Computed values

Formula, Space group, Functional, Bulk elastic modulus [GPa], measured
indium aluminum phosphide In3Al4P7, R3m, PET-OMAD-S (machine-learned potential), 74, -
Ca2Hg2SiGe, P-6m2, PBEsol, 53, -
LuCuNO, P4/mmm, PET-OMat-S (machine-learned potential), 164, -
scandium zinc aluminum oxide ScZnAlO4, R3m, PBEsol, 186, -
In2BAs2Sb, Imm2, PBEsol, 65, -
ScZr2N3, P-3m1, PET-OMat-S (machine-learned potential), 221, -
intermetallic TiAuAl2, P4/mmm, PBEsol, 136, -
Ga3Al2P3As2, Imm2, MACE-MPA-0 (machine-learned potential), 83, -
Ta3N2S, P6_3/mmc, PBEsol, 268, -
barium chloride BaCl4, P-1, PBEsol, 18, -
ZnSiN2, R3m, rev-vdW-DF2, 175, -
TaPd4, I4/m, PBEsol, 226, -
potassium thallium lead chloride KTlPb2Cl6, R3, PET-MAD-S 1.6 (machine-learned potential), 21, -
intermetallic ScLa2Ga3, P4/mmm, PBEsol, 65, -
ordered Hf0.75Ti0.25C, Pmmm, PET-OMat-S (machine-learned potential), 232, -
potassium silver indium chloride KAg2InCl6, R-3, PET-OMAD-S+D3(BJ) (machine-learned potential), 20, -
intermetallic TaW2MoCo2, Fmm2, PBEsol, 292, -
In2Al4Se3S3, Cm, rVV10, 27, -
Hf3NbC4, P4/mmm, PBEsol, 266, -
AuSbTe, C2/c, PET-OMat-S (machine-learned potential), 34, -
intermetallic TiCuAg, P6_3/mmc, PBEsol, 142, -
tungsten rhenium oxide WRe2O8, P-3m1, rVV10, 40, -
Co4SnSi7, P-43m, r²SCAN, 182, -
beryllium oxide BeO, P4_2/mnm, PBEsol, 204, BeO (P63mc): bulk modulus = 220.1 GPa (adiabatic)